DFT results

Calculations on the Sn–Al complex (Sn_Si–Al_Si) in alpha-quartz silicon dioxide (space group P3221, trigonal) (charge 0, spin 1/2, about C1 symmetry, nucleus: Si with 4 O at 1.59 to 1.62 Å, 3.34 Å from the atom with the most spin) with HSE06 hybrid DFT (remark: HSE06, which gave the structure, may spread the hole too far; the isotropic part lacks core polarization) yield an isotropic hyperfine constant a(²⁹Si) of 1.38 MHz and an anisotropic HF interaction constant b for ²⁹Si (defined by A∥ = a + 2b) of -0.38 MHz.
With HSE06 hybrid DFT, we obtain for the F–Sc complex (F_i–Sc_Si) in 4H-silicon carbide (4H polytype, charge +1, spin 1/2, on the quasi-cubic site of Si, about Cs symmetry, nucleus: Si with 4 C at 1.87 to 1.89 Å, 1.87 Å from the atom with the most spin, mean of 2 alike) (remark: the isotropic part lacks core polarization) an isotropic hyperfine constant a(²⁹Si) of 26.6 MHz and an anisotropic HF interaction constant b for ²⁹Si (defined by A∥ = a + 2b) of -0.44 MHz.
With r2SCAN on HSE06 geometries, we obtain for the Te–Bi complex (Te_Si–Bi_Si) in diamond cubic silicon (space group Fd-3m, cubic) (charge 0, spin 1/2, about C3v symmetry, nucleus: Si with 4 Si at 2.34 to 2.36 Å, 5.74 Å from the atom with the most spin, mean of 3 alike) (remark: probably depends on the cell's size; the isotropic part lacks core polarization) an isotropic hyperfine constant a(²⁹Si) of -20.8 MHz and an anisotropic HF interaction constant b for ²⁹Si (defined by A∥ = a + 2b) of -0.38 MHz.
With HSE06 hybrid DFT, we obtain for Ag on Si's site in zinc-blende SiGe (space group F-43m) (an ordered alloy, charge +1, spin 1, about Cs symmetry, nucleus: Si with 4 Ge at 2.40 Å, 10.05 Å from the atom with the most spin, mean of 2 alike) (remark: the isotropic part lacks core polarization) an isotropic hyperfine constant a(²⁹Si) of -3.40 MHz and an anisotropic HF interaction constant b for ²⁹Si (defined by A∥ = a + 2b) of -1.17 MHz.